Calculated properties

(110) ZnNi9O10 surface [P-1], top layer Ni5O5, then ZnNi4O5 and, on the other side, top layer ZnNi4O5, then Ni5O5; r²SCAN+U; mean surface energy: 1.10 J/m²; empty surface states below conduction bottom: 0.40 eV; mean tensile surface stress averaged over directions: 3.6 N/m
DyPd2Si2 [I4/mmm], (101) surface, ending in Pd over Si and, on the other side, ending in Dy over Pd; DFT (r2SCAN); mean surface energy: 1.67 J/m²; mean tensile surface stress averaged over directions: 0.7 N/m
(10-11) HfNb2C3 surface [P-3m1], top layer Hf, then C and, on the other side, top layer C, then Nb, C and Nb; DFT (r2SCAN); mean surface energy: 2.65 J/m²; mean tensile surface stress averaged over directions: 1.3 N/m
(001) Ta3W surface [Immm], top layer Ta, then Ta and, on the other side, top layer TaW, then Ta; DFT (r2SCAN); mean surface energy: 2.89 J/m²; mean tensile surface stress averaged over directions: 3.2 N/m
(100) Ti6Ir7Al16 surface [Fm-3m], top layer 4 Al, then Ti and, on the other side, top layer 4 Al, then Ti4Ir3; DFT (r2SCAN); mean surface energy: 2.09 J/m²; mean tensile surface stress averaged over directions: 1.3 N/m
(0001) Hf5CN4 surface [R-3m], top layer N, then Hf, N and Hf and, on the other side, top layer Hf, then C; DFT (r2SCAN); mean surface energy: 2.60 J/m²; mean tensile surface stress averaged over directions: -2.0 N/m
Al5O3N3 [Pmm2], (010) surface, ending in AlN over AlN and O and, on the other side, ending in AlN over O; DFT (r2SCAN); mean surface energy: 2.40 J/m²; filled surface states above valence top: 0.18 eV; empty surface states below conduction bottom: 0.86 eV; mean tensile surface stress averaged over directions: -2.6 N/m
(100) B2 ScRu surface, top layer Ru, then Sc and, on the other side, top layer Sc, then Ru; DFT (r2SCAN); mean surface energy: 2.27 J/m²; mean tensile surface stress averaged over directions: 0.7 N/m
Cu2Cr3GeS8 [R-3m], (01-12) surface, ending in half a plane of Cu over Cr2S4 and, on the other side, ending in half a plane of Cu over CrGeS4; DFT (r2SCAN); mean surface energy: 0.69 J/m²; mean tensile surface stress averaged over directions: 0.5 N/m
(001) Mo8P5 surface [Pm], top layer Mo, then Mo and P and, on the other side, top layer P, then Mo; DFT (r2SCAN); mean surface energy: 2.02 J/m²; mean tensile surface stress averaged over directions: 1.6 N/m
(001) La6Ir3Au2 surface [C2/m], top layer 3 La, then 3 Ir and, on the other side, top layer 2 Au, then 3 La; DFT (r2SCAN); mean surface energy: 0.63 J/m²; mean tensile surface stress averaged over directions: 0.0 N/m
(100) Ga2VMoO6 surface [C2/c], top layer Ga, then O; r²SCAN+U; mean surface energy: 1.40 J/m²; filled surface states above valence top: 0.45 eV; empty surface states below conduction bottom: 0.23 eV; mean tensile surface stress averaged over directions: 0.9 N/m
(210) Hf4BN3 surface [Pm-3m], top layer half a plane of Hf2N2, then Hf2BN; DFT (r2SCAN); mean surface energy: 2.59 J/m²; mean tensile surface stress averaged over directions: 1.9 N/m
(010) Cu2GeSe3 surface [Cc], top layer Cu2Se2, then CuGeSe2 and, on the other side, top layer CuGeSe2, then CuGeSe2; DFT (r2SCAN); mean surface energy: 0.43 J/m²; mean tensile surface stress averaged over directions: 0.8 N/m
(100) Sr6Mg23 surface [Fm-3m], top layer 4 Mg, then 4 Mg and Sr and, on the other side, top layer Sr4Mg3, then 4 Mg; DFT (r2SCAN); mean surface energy: 0.66 J/m²; mean tensile surface stress averaged over directions: 0.3 N/m
(10-10) BaIrSbO6 surface [P312], top layer Sb, then 2 O and, on the other side, top layer BaO2, then Ir; DFT (r2SCAN); mean surface energy: 1.01 J/m²; empty surface states below conduction bottom: 0.19 eV; mean tensile surface stress averaged over directions: 0.4 N/m
(110) Cr5Ge3 surface [I4/mcm], top layer half a plane of Ge, then Cr2Ge; DFT (r2SCAN); mean surface energy: 1.12 J/m²; mean tensile surface stress averaged over directions: 2.5 N/m
(100) A15 Nb3Si surface, top layer half a plane of Nb, then Nb2Si; DFT (r2SCAN); mean surface energy: 2.27 J/m²; mean tensile surface stress averaged over directions: 2.7 N/m
Zr6In2N [Fm-3m], (110) surface, ending in 4 Zr over Zr2In2N and, on the other side, ending in Zr2In2N over 4 Zr; DFT (r2SCAN); mean surface energy: 1.81 J/m²; mean tensile surface stress averaged over directions: 1.6 N/m
(0001) Ce5AgSn3 surface [P6_3/mcm], top layer Ce3Sn3, then Ce2Ag and, on the other side, top layer Ce2Ag, then Ce3Sn3; DFT (r2SCAN); mean surface energy: 0.85 J/m²; mean tensile surface stress averaged over directions: 0.5 N/m
(0001) ScInTe2 surface [R3m], top layer half a plane of In, then Te and, on the other side, top layer half a plane of In, then Te and Sc; r²SCAN+rVV10; mean surface energy: 0.26 J/m²; mean tensile surface stress averaged over directions: 0.0 N/m
(101) TmCr4Al8 surface [I4/mmm], top layer TmCr2Al2, then Al and, on the other side, top layer Al, then Al and Cr2Al2; DFT (r2SCAN); mean surface energy: 1.66 J/m²; mean tensile surface stress averaged over directions: 0.2 N/m
(110) CaAu5 surface [F-43m], top layer 2 Au, then CaAu3 and, on the other side, top layer CaAu3, then 2 Au; DFT (r2SCAN); mean surface energy: 0.85 J/m²; mean tensile surface stress averaged over directions: 1.0 N/m
Zn2SnSiAs4 [I-42m], (101) surface, ending in Sn over As and, on the other side, ending in As over Zn; DFT (r2SCAN); mean surface energy: 0.89 J/m²; empty surface states below conduction bottom: 0.30 eV; mean tensile surface stress averaged over directions: 1.7 N/m